Formula; Space group; System; Functional; WF [eV]
InGaSb2; Cm; (010) surface, 8.5 Å film; DFT-PBEsol; 4.4